Calculated properties

Sc2InYN4 in P4mm by DFT (PBEsol) => formation energy from the elements -1.44 eV/atom